DFT results

| compound | space group | system | method | result | experimental value |
|---|---|---|---|---|---|
| Fe8Co | I4/mmm | - | r2SCAN meta-GGA | magnetic moment 2.56 μB per atom | - |
| SiClF3 | P21 | (100) surface, another cut | r2SCAN+rVV10 | surface energy 0.13 J/m² | - |
| La2GdO3 | #71 | - | r2SCAN meta-GGA | magnetic moment 0.00 μB per atom | - |
| CuZnTe2 | I-42d | (100) surface | r2SCAN+rVV10 | surface energy 0.53 J/m² | - |
| half-Heusler YPdSb | #216 | - | the RPA on a second structure type (on r2SCAN's orbitals) | relative energy of the PbFCl-type form by the RPA 116 meV per atom; absolute RPA energy difference from the PbFCl-type form 116 meV per atom | - |
| Na6Zn(SO4)4·2H2O | #2 | (0 1 -1) slab | r2SCAN+rVV10 | surface energy 0.33 J/m² | - |
| FeTiSbO6 | #102 | - | r2SCAN+U | shear modulus 108 GPa; Young's modulus 278 GPa | - |
| Ca3SbBO3 | #194 | - | r2SCAN meta-GGA | bulk modulus 67 GPa | - |
| VCoSb | F-43m | - | r2SCAN meta-GGA | calculated band gap 0.00 eV | - |
| A-site-ordered perovskite YCu3Mn4O12 | Im-3 | - | r2SCAN+U | density 6.00 g/cm³; energy above competing phases 6 meV/atom; states at Fermi level 0.14 per eV per atom | - |
| ZnAs2 | #14 | - | r2SCAN+rVV10 | density 5.19 g/cm³; energy above competing phases -73 meV/atom; cohesive energy 2.80 eV/atom | density = 5.08 g/cm³ |
| LaZrTa3O11 | P6322 | - | r2SCAN meta-GGA | formation energy -3.39 eV per atom | - |
| BiIrS | #198 | - | HSE06 hybrid DFT | calculated least direct gap 1.80 eV; density 12.39 g/cm³; energy above competing phases -27 meV/atom | density = 12.41 g/cm³ (pyrite type, 298 K, ordered, X-ray density) |
| Co4Ga3Ge | #146 | - | r2SCAN meta-GGA | volume 12.2 Å³ per atom | - |
| Ba4OCl6 | P63mc | - | diffusion Monte Carlo on cohesion (with LDA's fixed nodes) | cohesive energy by diffusion Monte Carlo 4.64 eV per atom | - |
| antiperovskite Na3OCl | - | (1 1 0) slab | r2SCAN meta-GGA | surface energy 0.55 J/m² | - |